Computed values

Within r²SCAN, B20 CoSi [P213] (remark: not checked against measurements) is found to have a (ħω_p)² of 0.601 eV².

Within harmonic transition-state theory on r2SCAN+rVV10//rev-vdW-DF2, the CH$_3$C(CH)NCHCHNC(CH)CH$_3$* fragmentation step giving CH$_3$C(CH)NCHCHN* + CH$_3$CCH* on a NiAl(110) slab with an Al/Ni mixed termination (remark: the same calculation in rev-vdW-DF2 missed its lab check on barriers) is found to have a log10 of the rate constant of the forward reaction in s⁻¹ at 200 °C of 0.9, a log10 of the rate constant of the forward reaction in s⁻¹ at 300 °C of 3.0, a log10 of the rate constant of the forward reaction in s⁻¹ at 400 °C of 4.5 and a log10 of the reverse rate coefficient in s⁻¹ per surface site at 300 °C, for unit coverages of the reacting species of -3.0.

Within HSE, Mg$_{Ga}$–V$_{N}$ in hexagonal gallium nitride (charge +1, spin 1/2, about Cs symmetry, nucleus: Ga with 4 N at 1.93 to 1.98 Å, 3.06 Å from the atom with the most spin, mean of 2 alike, the lower in isotropic coupling's size of 2 such) (remark: this charge is never the stable one; rough, as it's sensitive to the k-mesh; the isotropic part lacks core polarization) is found to have a smallest-magnitude principal value of the ⁶⁹Ga hyperfine tensor of 19.3 MHz, an intermediate-magnitude principal value of the ⁶⁹Ga hyperfine tensor of 19.6 MHz and a principal value of A(⁶⁹Ga) with the greatest magnitude of 24.7 MHz.

The As$_{i}$ defect in diamond cubic silicon (charge 0, spin 1/2, about Cs symmetry) was studied in HSE, where its N↑ − N↓ summed over all As atoms equals 0.43 electrons and its N↑ − N↓ summed over all Si atoms equals 0.57 electrons.

A Ga atom (bonded to 5 O; 2.49 Å from the defect) at interstitial H (charge +1; as a hydroxyl; nearest metals Ga at 2.5 Å, Ga at 2.5 Å, Zn at 2.5 Å, Zn at 2.5 Å and Ga at 2.6 Å) in amorphous Ga-Zn oxide (Ga:Zn = 5:1) was studied in HSE06 on r2SCAN geometries (remark: such values missed their lab check; a learned potential made the glass; includes a lasting rearrangement of the glass; the sign means little, as η is near 1), where its ⁷¹Ga quadrupolar coupling constant C_Q equals -26.3 MHz.

Within r2SCAN+rVV10, isolated Nb atom on a suspended pristine 1H-MoSe$_2$ monolayer (where it lands) (remark: this method missed its lab check) is found to have a perpendicular distance from the mid-plane of the sheet of 3.07 Å.

The etch step (*O)2SiF2 + HF(g) + H2O(g) → (*O)SiF3 + *OH + H2O(g) (HF breaking the Si-O back bond, with H2O as the proton's relay; once the site has reacted with 1 HF) on amorphous SiO$_2$ with an OH coverage of 4.1 nm⁻² (at a site where one Si atom starts bonded to F at 1.57, F at 1.58, O at 1.59, O at 1.61 Å, 1.45 nm² cell) was studied in transition-state theory on ωB97M-V//r2SCAN+rVV10 (remark: r2SCAN+rVV10 missed its lab check on barriers; one patch of a glass that a learned potential made; one site of one small amorphous model; the products lie above the transition state; the surface is metastable, as it has a lower form), where its log10 of the unimolecular rate constant in s⁻¹ at 25 °C, adsorbed state to transition state equals 1.7, its log10 of the unimolecular rate constant in s⁻¹ at 250 °C, adsorbed state to transition state equals 5.7 and its log10 of the unimolecular rate constant in s⁻¹ at 600 °C, adsorbed state to transition state equals 7.7.

Within r2SCAN-D4//ωB97X-D3(BJ), the gas-phase dissociation W(vinyl)F5 → W(vinyl)F4 + F (remark: not checked against measurements) is found to have a bond dissociation energy at 0 K of 4.52 eV.

Within r2SCAN+rVV10, SiH$_3$Cl adsorbate on non-crystalline HfO$_2$ with an areal density of 6.7 OH groups per nm² (coverage 0.84 per nm², intact) (remark: one small patch, and a learned potential made the glass; at best metastable, as a reacted form is lower in r2SCAN+rVV10) is found to have a shortest H_ads–Hf_surf bond distance of 2.14 Å, a shortest Si_ads–O_surf bond distance of 1.86 Å, a shortest hydrogen bond donated by surface O-H groups, H···Cl distance of 2.33 Å, a maximum adsorption-induced Si–Cl bond length change of 0.228 Å and a maximum adsorption-induced Si–H bond length change of 0.028 Å.

The 30° Shockley partial in BN [F-43m] (Burgers vector 1/6⟨112⟩, line along ⟨110⟩, glide plane (111), lowest core structure found, dipole array with cores 12 Å apart) was studied in r²SCAN (remark: not checked against measurements; the cell has little or no gap, so it may not be converged), where its θ$_{min}$ at the N core equals 99 ° and its maximum bond angle at the N core equals 129 °.

Within GGA-PBEsol, randomly distributed O interstitials in copper [Fm$\bar{3}$m] (12.0 per 100 lattice sites) is found to have a typical O–O nearest-neighbor distance of 2.70 Å, a typical distance d(O–Cu) to the closest Cu atom of 1.89 Å and a typical Cu–Cu nearest-neighbor distance of 2.45 Å.

BiScO$_3$ in its defect-pyrochlore form (stress-free, space group P1) was studied in HSE06 on r2SCAN+rVV10 geometries (remark: not checked against measurements; the defect-pyrochlore cell is partly reconstructed; the defect-pyrochlore cell's phonons weren't tested), where its computed electronic band gap equals 3.90 eV.

Within r²SCAN, polar Pca2₁ Hf$_{0.5}$Zr$_{0.5}$O$_2$ containing Co on 3.12% of cation sites together with compensating O-site vacancies on 1.56% of O sites (stress-free, one quasi-random Zr16Hf15CoO63 cell) is found to have a ⟨ε^S⟩, static relative permittivity of 23.6, a static dielectric constant along the long a axis at fixed strain of 20.5, a strain-clamped static dielectric constant ε$_{bb}$ of 25.2 and a low-frequency dielectric constant along [001], the polar axis, at constant strain of 25.2.

the gas-phase reaction W(NtBu)2(OEt)2 → W(NtBu)2(OEt) + OEt was studied in a collision-limit estimate on r2SCAN-D4//PBE0-D3(BJ) (remark: not checked against measurements), where its log10 k$_∞$ (s⁻¹), upper bound, 200 °C equals -23.8, its log10 k$_∞$ (s⁻¹), upper bound, 300 °C equals -15.8 and its log10 k$_∞$ (s⁻¹), upper bound, 400 °C equals -10.2.

Within rev-vdW-DF2, N atom adsorbed on the Mo(110) surface (remark: this method missed its lab check) is found to have a formation energy with NH$_3$(g) and H$_2$(g) as reference states of -0.95 eV.

Within HSE, P21/c-phase HfO$_2$ with 6.25% of cation sites Gd, 3.12% of cation sites Si and 1.56% of O sites vacant to compensate charge (stress-free, one quasi-random Hf29Gd2SiO63 cell) (remark: not checked against measurements) is found to have an ε$_∞$ (mean) of 4.17.